First-principles data

compound & symmetry & method & net magnetization [μB per atom] \\
\hline
Al$_7$Ga$_4$Fe$_{32}$Si$_{21}$ & R3m, no. 160 & DFT-r2SCAN & 0.00 \\